Crystal & Space group & Theory & Remark & Result \\
\hline
ZrNbFe$_{3}$Co & R3m, rhombohedral & DFT-r2SCAN & doubtful & DOS within ~0.4 eV of E$_{F}$ 0.831 states/eV per atom; largest local spin magnetic moment μ$_{spin}$ 2.229 μB \\
ordered Hf$_{0.5}$Ti$_{1.5}$Ge & P$\bar{3}$m1, trigonal & DFT-PBEsol & doubtful: the average over energy may be far from the value at the Fermi level itself, and can even change the other way & DOS within ~0.4 eV of E$_{F}$ 0.733 states/eV per atom \\